- CO₂ on clean Ru(0001), associative (non-dissociative) adsorption at 0.99 nm⁻²: rev-vdW-DF2 shortest bond length between an C atom of the adsorbate and an Ru atom of the surface 2.09 angstrom